{"compound": "hydroxylated α-cristobalite SiO2(101) (single silanols, 4.9 OH/nm²)", "system": "reaction O-H* + AlH3(NEtMe2) → O-AlH2(NEtMe2)* + H2 (first ligand exchange), 1.63 nm² cell", "method": "rev-vdW-DF2//r²SCAN+rVV10", "remark": "r2SCAN+rVV10 missed its lab check on barriers", "activation barrier (from the adsorbed state) [eV]": 0.49, "transition-state energy (relative to the separated reactants) [eV]": -0.36, "reverse barrier (from the adsorbed products) [eV]": 1.83}